DFT results

When Ru2Pt3 [R-3m] is calculated with hybrid DFT (HSE06), the density of electronic states g(E) within roughly 0.2 eV on either side of the Fermi level is 0.834 states/eV per atom. We ran DFT (PBEsol) on an Au3InGaSb(100) slab [P2_1/m] (7.7-Å-thick slab) (remark: doubtful) and found that its density of electronic states g(E) within roughly 0.2 eV on either side of the Fermi level is 0.462 states/eV per atom. We ran optB88-vdW on CdSn2As2 [R-3m] and found that its density of electronic states g(E) within roughly 0.2 eV on either side of the Fermi level is 0.280 states/eV per atom. We ran DFT (r2SCAN) on the (110) surface of Rh2ZnGe [P4/mmm] (6.4 Å film) and found that its density of electronic states g(E) within roughly 0.2 eV on either side of the Fermi level is 0.462 states/eV per atom. We ran r2SCAN+rVV10 on the (100) surface of WMoC2 [Imm2] (7.2 Å film) (remark: doubtful) and found that its density of electronic states g(E) within roughly 0.2 eV on either side of the Fermi level is 0.361 states/eV per atom. We ran hybrid DFT (HSE06) on a MnFe2Co3(100) slab [Cmmm] (8.3-Å-thick slab) and found that its density of electronic states g(E) within roughly 0.2 eV on either side of the Fermi level is 0.235 states/eV per atom, its DOS spin polarization near EF is -18.84 % and its largest on-site spin moment is 4.321 μB. We ran DFT (PBEsol) on PtAg2Cu3 [Pmmm] and found that its density of electronic states g(E) within roughly 0.2 eV on either side of the Fermi level is 0.312 states/eV per atom, its GH is 44.01 GPa, its Young's modulus E in the Hill approximation is 121.2 GPa, its isotropic Poisson ratio (VRH) is 0.377, its isotropic aggregate VP is 4.300 km/s and its transverse sound velocity vt of the polycrystalline aggregate is 1.913 km/s. We ran r2SCAN+SOC on the (010) surface of Ca2Pt2Cd [Immm] (11.6 Å film) and found that its density of electronic states g(E) within roughly 0.2 eV on either side of the Fermi level is 0.375 states/eV per atom. We ran AM05 on KRuO3 [R-3m] and found that its density of electronic states g(E) within roughly 0.2 eV on either side of the Fermi level is 0.492 states/eV per atom. We ran DFT (r2SCAN) on the (11-20) surface of CaLaNi4Ge2 [P-6m2] (8.1 Å film) (remark: doubtful) and found that its density of electronic states g(E) within roughly 0.2 eV on either side of the Fermi level is 0.739 states/eV per atom. We ran DFT (PBEsol) on RhCo3 [P4/mmm] (remark: doubtful) and found that its density of electronic states g(E) within roughly 0.2 eV on either side of the Fermi level is 1.362 states/eV per atom. We ran hybrid DFT (HSE06) on a (11-20) film of MgScIr2Ga2 (about 9 Å thick) (remark: doubtful) and found that its density of electronic states g(E) within roughly 0.2 eV on either side of the Fermi level is 0.335 states/eV per atom.